fluorinated anatase TiO2(101), with 10.3 F per nm², reaction Ti* + 4 F* + 4 Sn(acac)2(g) → Ti vacancy + Ti(acac)4(g) + 4 SnF(acac)(g) at a top Ti atom (originally bonded to 4 O and 2 F), 1.16 nm² cell
functional: ωB97M-V//r²SCAN+rVV10
remark: r2SCAN+rVV10 missed its lab check on which materials etch
overall reaction energy per removed atom: 4.38 eV

rearranged form of amorphous Si3N4 with F and NH, after replacing 5.2 N per nm² by 3 F each, 1.16 nm² cell
functional: r²SCAN+rVV10
remark: a rebuilt layer, which a real surface needn't reach; from a provisional projection; one patch of a glass that a learned potential made
bond-averaged ICOHP before surface treatment for the retained back bonds to nitrogen of a raised surface silicon atom binding 2 added F: -8.30 eV
mean ICOHP of unbroken Si–N backbonds after surface modification (lifted surface Si bound to 2 added F): -8.38 eV

clean W(110) surface, F atom (bonded to Mo, and to W of the surface; one of 2 alike) of intact adsorbed MoF6, coverage 0.88 per nm²
functional: RPBE ΔSCF on r²SCAN+rVV10 geometries
remark: its lab check passed, but had no case like this; partly dissociated, with a bond stretched by over 18%; at best metastable, as a reacted form is lower
F 1s core-level binding energy relative to E<sub>F</sub> (calibrated against one experimental peak): 684.38 eV

the gas-phase ligand exchange SiF4 + Si2H6 → SiHF3 + SiH3SiH2F
functional: PW6B95-D3(BJ)//ωB97X-D3(BJ)
remark: not checked against measurements
ΔH of reaction at 298 K: 25.8 kJ/mol